{"compound": "Sn3Se5Te", "space_group": "R3", "method": "N12", "directional harmonic mean hole mass ⟨1/mh*⟩⁻¹ [m_e]": 0.743}
{"compound": "MgMnSn2O6", "space_group": "R3", "method": "HSE06", "directional harmonic mean hole mass ⟨1/mh*⟩⁻¹ [m_e]": 2.470, "largest local magnetic moment (spin contribution) [μ_B]": 4.386}
{"compound": "willemite-II Si3N4", "space_group": "I-43d, cubic", "system": "under biaxial strain of +0.5% in the (001) plane", "method": "GFN1-xTB (tight binding)", "remark": "doubtful", "directional harmonic mean hole mass ⟨1/mh*⟩⁻¹ [m_e]": 2.382}
{"compound": "KAuH2S2", "space_group": "Pm, monoclinic", "method": "r2SCAN", "remark": "doubtful", "directional harmonic mean hole mass ⟨1/mh*⟩⁻¹ [m_e]": 1.945}
{"compound": "Na2FeC5N6H4O3", "space_group": "Pnnm, orthorhombic", "system": "-3% (001) biaxial strain, out-of-plane dimension fixed", "method": "PBEsol", "remark": "doubtful", "directional harmonic mean hole mass ⟨1/mh*⟩⁻¹ [m_e]": 4.741}
{"compound": "In2Zn2O5", "space_group": "P-3m1, trigonal", "system": "at the lattice parameters of Sc2Zn2O5", "method": "rev-vdW-DF2", "directional harmonic mean hole mass ⟨1/mh*⟩⁻¹ [m_e]": 1.615, "VRH shear modulus G [GPa]": 37.31, "Young's modulus (Voigt–Reuss–Hill average) [GPa]": 100.9, "c11 [GPa]": 249.1, "c12 [GPa]": 150.1}
{"compound": "C4H8N2O2Se", "space_group": "P-1, triclinic", "method": "r2SCAN+D3(BJ)", "remark": "doubtful", "directional harmonic mean hole mass ⟨1/mh*⟩⁻¹ [m_e]": 3.742}
{"compound": "CdInGaGeN4", "space_group": "I-4, tetragonal", "system": "[100] axis strained uniaxially by -1%", "method": "MS0", "directional harmonic mean hole mass ⟨1/mh*⟩⁻¹ [m_e]": 0.233, "elastic strain energy [meV/atom]": 0.606, "σ (uniaxial, tension positive) [GPa]": -1.225}
{"compound": "TiSi3O8", "space_group": "P2/m", "system": "+0.5% biaxial strain in the (001) plane", "method": "revTPSS", "directional harmonic mean hole mass ⟨1/mh*⟩⁻¹ [m_e]": 1.516, "elastic strain energy [meV/atom]": 0.485, "mean in-plane stress (negative in compression) [GPa]": 2.372}
{"compound": "C7H6As2", "space_group": "P21, monoclinic", "method": "r2SCAN+rVV10", "remark": "doubtful", "directional harmonic mean hole mass ⟨1/mh*⟩⁻¹ [m_e]": 2.745}
{"compound": "SrBi2O4", "space_group": "C2/m, monoclinic", "system": "at 1 gigapascals", "method": "r2SCAN+D3(BJ)", "remark": "doubtful", "directional harmonic mean hole mass ⟨1/mh*⟩⁻¹ [m_e]": 1.654}
{"compound": "NbOBr3", "space_group": "Aem2", "system": "on the lattice of VOBr3", "method": "r2SCAN+D3(BJ)", "directional harmonic mean hole mass ⟨1/mh*⟩⁻¹ [m_e]": 2.240}
{"compound": "Ga5N2P2As", "space_group": "C2, monoclinic", "system": "C2-type ordering", "method": "PBEsol", "remark": "doubtful: it relaxed to a cell whose proportions differ from the given one's by over 8%", "directional harmonic mean hole mass ⟨1/mh*⟩⁻¹ [m_e]": 0.158, "ΔE vs. Imm2 order [meV/atom]": -2.066}
{"compound": "ordered Cs0.4Na0.6Br", "space_group": "C2/m, monoclinic", "system": "at the lattice parameters of Rb2Na3Br5", "method": "PBEsol", "remark": "doubtful", "directional harmonic mean hole mass ⟨1/mh*⟩⁻¹ [m_e]": 1.191}
{"compound": "ordered Mg0.25Cd0.5Hg0.25S", "space_group": "I-42m, tetragonal", "system": "+1.6% [100] uniaxial strain, lateral dimensions fixed", "method": "revTPSS", "directional harmonic mean hole mass ⟨1/mh*⟩⁻¹ [m_e]": 0.429, "median optical transition energy [eV]": 5.581}
{"compound": "Ca2PH", "space_group": "P4/nmm, tetragonal", "method": "PBEsol", "directional harmonic mean hole mass ⟨1/mh*⟩⁻¹ [m_e]": 0.591, "VRH shear modulus G [GPa]": 39.14, "Young's modulus (Voigt–Reuss–Hill average) [GPa]": 94.98, "c11 [GPa]": 96.20, "c12 [GPa]": 36.95}
{"compound": "Bi4SSe3Te2", "space_group": "R3m", "method": "rev-vdW-DF2", "directional harmonic mean hole mass ⟨1/mh*⟩⁻¹ [m_e]": 0.234}
{"compound": "Pb2Zr3O8", "space_group": "C2/m, monoclinic", "method": "r2SCAN", "directional harmonic mean hole mass ⟨1/mh*⟩⁻¹ [m_e]": 0.803}
{"compound": "Cs2PbHgCl6", "space_group": "Fm-3m, cubic", "system": "-3.6% [111] uniaxial strain, lateral dimensions fixed", "method": "MS2", "directional harmonic mean hole mass ⟨1/mh*⟩⁻¹ [m_e]": 0.458}
{"compound": "RbScSSe", "space_group": "R3m, rhombohedral", "method": "r2SCAN", "directional harmonic mean hole mass ⟨1/mh*⟩⁻¹ [m_e]": 0.479, "VRH shear modulus G [GPa]": 29.88, "Young's modulus (Voigt–Reuss–Hill average) [GPa]": 74.20, "c11 [GPa]": 90.07, "c12 [GPa]": 26.06}
{"compound": "ordered Mg0.6Cd0.4S0.4Te0.6", "space_group": "Cm, monoclinic", "method": "SCAN", "directional harmonic mean hole mass ⟨1/mh*⟩⁻¹ [m_e]": 0.540}
{"compound": "Ba2Al3GaSe8", "space_group": "Pm", "method": "N12", "directional harmonic mean hole mass ⟨1/mh*⟩⁻¹ [m_e]": 0.848}
{"compound": "Mg5ZnSTe5", "space_group": "P3m1, trigonal", "method": "r2SCAN+SOC", "directional harmonic mean hole mass ⟨1/mh*⟩⁻¹ [m_e]": 0.386}
{"compound": "C28H26Sn2", "space_group": "P-1", "method": "TASK", "remark": "doubtful", "directional harmonic mean hole mass ⟨1/mh*⟩⁻¹ [m_e]": 5.707}
{"compound": "BaSrAgP", "space_group": "F-43m, cubic", "method": "HLE17", "directional harmonic mean hole mass ⟨1/mh*⟩⁻¹ [m_e]": 0.331, "median optical transition energy [eV]": 1.552}
{"compound": "Ge2N2O", "space_group": "Imm2, orthorhombic", "method": "r2SCAN+rVV10", "directional harmonic mean hole mass ⟨1/mh*⟩⁻¹ [m_e]": 1.370}
{"compound": "C7H8S", "space_group": "P21, monoclinic", "system": "under biaxial strain of +1.2% in the (010) plane", "method": "LDA", "directional harmonic mean hole mass ⟨1/mh*⟩⁻¹ [m_e]": 5.080}
{"compound": "C4H8N3O4P", "space_group": "P1, triclinic", "method": "PBEsol+D3(BJ)", "remark": "doubtful", "directional harmonic mean hole mass ⟨1/mh*⟩⁻¹ [m_e]": 5.697}
{"compound": "Ba2Cd4Si3GeO14", "space_group": "Pm", "method": "PBEsol", "remark": "doubtful", "directional harmonic mean hole mass ⟨1/mh*⟩⁻¹ [m_e]": 3.353}
{"compound": "SnZrO3", "space_group": "Amm2", "system": "-0.5% biaxial strain in the (010) plane", "method": "r2SCAN", "directional harmonic mean hole mass ⟨1/mh*⟩⁻¹ [m_e]": 0.563, "elastic strain energy [meV/atom]": 0.524, "mean in-plane stress (negative in compression) [GPa]": -0.908}
{"compound": "In2Al5P3As4", "space_group": "R3m, rhombohedral", "system": "at 1 gigapascals", "method": "PBEsol", "directional harmonic mean hole mass ⟨1/mh*⟩⁻¹ [m_e]": 0.245}
{"compound": "CsAsS3", "space_group": "Immm", "method": "mBEEF", "remark": "doubtful", "directional harmonic mean hole mass ⟨1/mh*⟩⁻¹ [m_e]": 1.645}